Computed values

| Formula | Symmetry | Functional | Result |
|---|---|---|---|
| layered lithium iron(III) oxide | - | r²SCAN | magnetic polarization (J = μ_0M) from r2SCAN 0.00 T |
| La2NbSiN5 | Ima2 | G0W0 from r²SCAN, before the exciton | theoretical Eg (G0W0, no excitonic correction) 1.87 eV |
| TlAgCdSe2 | Pnma | r²SCAN+rVV10 | compression modulus 40 GPa |
| TlLaC4N4 | P4/nbm | a learned potential, on a structure that the potential relaxed and DFT didn't | equilibrium volume V0 from ML force field relaxation only (no DFT relaxation) 17.85 Å³ per atom; energy of formation ΔEf from a machine-learned interatomic potential at the geometry optimized with that potential rather than DFT 0.012 eV/atom; MLP-predicted formation energy with respect to competing phases for a structure relaxed by the MLP only, without DFT 462 meV per atom |